First-principles data

[AsO2(HO2)(OH)]⁻ in aqueous solution, tetrahedral, singlet, ligand bound by 1 O, protonated at O; ligand, in any protonation state: peroxide by ωB97M-V/SMD//B3LYP-D4 with no outer waters -> As partial atomic charge (IAO) 2.11 e, IAO charge on the HO2 ligand -0.51 e, IAO charge q(O_oxo), mean per ligand -1.08 e, IAO fragment charge of the hydroxido ligand -0.44 e, maximum hydrogen IAO charge 0.426 e